Crystal; Case; Functional; Remark; Initial-state chemical shift of the Ga 1s binding energy from its mean in the defect-free film [eV]; Ga 1s binding energy shift in the initial-state approximation, relative to the same atom without the defect [eV]
amorphous InGaZnO₄ quenched at 270 K/ps; "Ga atom (bonded to 4 O; 3.80 Å from the defect) at interstitial H (charge -1; as a hydroxyl; nearest metals Zn at 2.6 Å, In at 2.6 Å, In at 2.7 Å, Ga at 3.0 Å and In at 3.4 Å)"; DFT-r2SCAN; "not checked against measurements; a learned potential made the glass; metals trap two of the electrons, and in HSE06 such forms are almost never as stable as charge +1; without the cell's charged background, about 0.2 eV higher per unit of positive charge; with the core hole its sign may differ"; -0.01; 0.04
amorphous In-Ga-Zn oxide (In:Ga:Zn = 1:1:2); "Ga atom (bonded to 4 O; 3.96 Å from the defect) at interstitial H (charge -1; as H on metal; nearest metals Ga at 1.6 Å, Ga at 2.4 Å, In at 2.4 Å, Zn at 2.5 Å and Zn at 3.2 Å)"; DFT-r2SCAN; "not checked against measurements; a learned potential made the glass; usually not the lowest form at this charge; without the cell's charged background, about 0.2 eV higher per unit of positive charge; with the core hole its sign may differ"; -0.24; -0.06
amorphous In-Ga oxide (In:Ga = 1:5); "Ga atom (bonded to 4 O; 3.86 Å from the defect) at an O vacancy (charge 0; the missing O was bonded to 3 Ga; nearest metals Ga at 1.5 Å, Ga at 1.6 Å, Ga at 2.2 Å, Ga at 3.5 Å and Ga at 3.9 Å)"; DFT-r2SCAN; "not checked against measurements; a learned potential made the glass; with the core hole its sign may differ"; 0.56; 0.14
non-crystalline In–Ga–Zn oxide with [In]:[Ga]:[Zn] = 1:2:1; "Ga atom (bonded to 5 O; 2.62 Å from the defect) at interstitial H (charge -1; as a hydroxyl; nearest metals Ga at 2.5 Å, Ga at 2.6 Å, Ga at 2.6 Å, Ga at 2.6 Å and In at 2.6 Å)"; DFT-r2SCAN; "not checked against measurements; a learned potential made the glass; metals trap two of the electrons, and in HSE06 such forms are almost never as stable as charge +1; without the cell's charged background, about 0.2 eV higher per unit of positive charge; with the core hole its sign may differ"; 0.14; 0.07
non-crystalline In–Ga–Zn oxide with [In]:[Ga]:[Zn] = 1:3:2; "Ga atom (bonded to 4 O; 3.58 Å from the defect) at an O vacancy holding one H (charge -1; as H on metal; the missing O was bonded to 2 In and 1 Ga; nearest metals In at 1.4 Å, In at 1.8 Å, Ga at 2.3 Å, Zn at 3.4 Å and Zn at 3.4 Å)"; DFT-r2SCAN; "not checked against measurements; a learned potential made the glass; metals trap two of the electrons, and in HSE06 such forms are almost never as stable as charge +1; without the cell's charged background, about 0.2 eV higher per unit of positive charge; with the core hole its sign may differ"; 0.14; 0.19
non-crystalline In–Ga–Zn oxide with [In]:[Ga]:[Zn] = 1:4:1; "Ga atom (bonded to 4 O; 2.86 Å from the defect) at interstitial H (charge +1; as a hydroxyl; nearest metals Ga at 2.4 Å, Ga at 2.6 Å, In at 2.6 Å, Ga at 2.8 Å and Ga at 2.9 Å)"; DFT-r2SCAN; "not checked against measurements; a learned potential made the glass; includes a lasting rearrangement of the glass; without the cell's charged background, about 0.2 eV higher per unit of positive charge; with the core hole its sign may differ"; -0.29; -0.01
amorphous Ga₂O₃; "Ga atom (bonded to 5 O; 2.92 Å from the defect) at interstitial H (charge -1; as H on metal; nearest metals Ga at 1.5 Å, Ga at 2.7 Å, Ga at 2.9 Å, Ga at 3.1 Å and Ga at 3.4 Å)"; DFT-r2SCAN; "not checked against measurements; a learned potential made the glass; usually not the lowest form at this charge; without the cell's charged background, about 0.2 eV higher per unit of positive charge; with the core hole its sign may differ"; -0.13; 0.05
non-crystalline In–Ga–Zn oxide with [In]:[Ga]:[Zn] = 2:2:1; "Ga atom (neighbours O at 1.80, 1.83, 1.87 and 1.93 Å; nearest metal Ga at 3.05 Å; 2.4 Å from the defect) at interstitial H (charge +1; as a hydroxyl; nearest metals Ga at 2.4 Å, Zn at 2.6 Å, In at 2.7 Å, Ga at 2.8 Å and In at 2.9 Å)"; DFT-r2SCAN; "not checked against measurements; a learned potential made the glass; without the cell's charged background, about 0.2 eV higher per unit of positive charge; with the core hole its sign may differ"; 0.27; 0.48
amorphous GaZnO_x (Ga/Zn = 2/1); "Ga atom (bonded to 4 O; to 5 O without the defect; 3.24 Å from the defect) at interstitial H (charge -1; as H on metal; nearest metals Ga at 1.6 Å, Ga at 2.1 Å, Ga at 2.9 Å, Zn at 3.1 Å and Zn at 3.2 Å)"; DFT-r2SCAN; "not checked against measurements; a learned potential made the glass; usually not the lowest form at this charge; includes a lasting rearrangement of the glass; without the cell's charged background, about 0.2 eV higher per unit of positive charge; with the core hole its sign may differ"; 0.12; 0.01
amorphous In-Ga oxide (In:Ga = 1:1); "Ga atom (bonded to 4 O; 3.54 Å from the defect) at an O vacancy (charge 0; the missing O was bonded to 2 In and 1 Ga; nearest metals In at 1.8 Å, In at 2.3 Å, Ga at 3.0 Å, Ga at 3.1 Å and Ga at 3.3 Å)"; DFT-r2SCAN; "not checked against measurements; a learned potential made the glass; with the core hole its sign may differ"; 0.08; -0.07
non-crystalline In–Ga–Zn oxide with [In]:[Ga]:[Zn] = 2:3:1; "Ga atom (bonded to 4 O; 2.88 Å from the defect) at an O vacancy holding one H (charge +1; as H on metal; the missing O was bonded to 1 In and 2 Ga; nearest metals Ga at 1.7 Å, In at 2.0 Å, Ga at 2.8 Å, Ga at 2.9 Å and Ga at 3.3 Å)"; DFT-r2SCAN; "not checked against measurements; a learned potential made the glass; without the cell's charged background, about 0.2 eV higher per unit of positive charge; with the core hole its sign may differ"; 0.38; 0.40
amorphous In-Ga-Zn oxide (In:Ga:Zn = 4:1:1); "Ga atom (bonded to 5 O; 3.41 Å from the defect) at an O vacancy holding one H (charge -1; as H on metal; the missing O was bonded to 2 In and 2 Ga; nearest metals Ga at 1.8 Å, Ga at 2.2 Å, In at 2.3 Å, In at 2.3 Å and Ga at 3.4 Å)"; DFT-r2SCAN; "not checked against measurements; a learned potential made the glass; the structure isn't a minimum in HSE06; it may ionize in a larger cell; metals trap two of the electrons, and in HSE06 such forms are almost never as stable as charge +1; without the cell's charged background, about 0.2 eV higher per unit of positive charge; with the core hole its sign may differ"; 0.08; 0.27